crystal & case & theory & remark & result \\
\hline
clean (010)-oriented NiSi surface (Pnma convention, b shorter than a and c) & C atom (in C8H13Pt; bonded to 3 H and Pt; C-Pt 2.06 Å) of reacted Pt(MeCp)Me3 (split into C8H13Pt (on Si) and CH3 (on Si)), surface coverage 0.89 nm⁻² & RPBE ΔSCF on r²SCAN+rVV10 geometries & its lab check passed, but had no case like this; the thin slab distorts; the surface is metastable, as it has a lower form; other products may be lower & Fermi-referenced C 1s XPS binding energy calibrated to a single measured peak 284.13 eV \\
MeNH2 adsorbed on amorphous SiO2 with 4.1 OH per nm² & molecularly adsorbed at 0.69 per nm² & r²SCAN+rVV10 & one small patch, and a learned potential made the glass; the surface is metastable, as it has a lower form & deformation energy of the surface 0.38 eV; energy cost of distorting the adsorbate from its free geometry to its adsorbed geometry 0.01 eV; E_int between the deformed adsorbate and surface -1.39 eV; nonlocal vdW term of the adsorption energy -0.16 eV \\
AlN(0001) with 3/4 ML NH2 and 1/4 ML NH3 on the top-layer Al atoms & reaction NH2* + BuSH → SBu* + NH3 (BuSH = butanethiol), slab cell with a surface area of 1.00 nm² & HSE06-D3(BJ)//r²SCAN+rVV10 & r2SCAN+rVV10 missed its lab check on barriers; the polar slab has an unscreened field; the saddle may be that of another motion & transition-state energy relative to the adsorbed state 1.99 eV; ETS relative to the separated reactants 1.43 eV \\
Ce-doped monoclinic ZrO2 (P21/c) with 6.25% of cation sites substituted & stress-free, Zr30Ce2O64 SQS supercell, one configuration & HSE06 hybrid DFT & - & εr^S (static, mean) 20.0; smallest principal component of the clamped static dielectric tensor 17.1; ε2^S (static, ε1^S ≤ ε2^S ≤ ε3^S, principal values) 20.7; highest principal static k value at fixed strain 22.4 \\